{"compound": "triclinic SnCd3K2P4", "space_group": "P1", "system": "neutral copper in an interstitial position (Cu_i), 30-atom cell, from the pure elements", "method": "PET-MAD-S 1.6 (machine-learned potential)", "ΔEf [eV]": 1.00}
{"compound": "monoclinic GeSbTe3", "space_group": "C2/m", "method": "DFT-LDA", "electronic DOS in a window of about ±0.4 eV centered on the Fermi energy [states/eV per atom]": 0.382}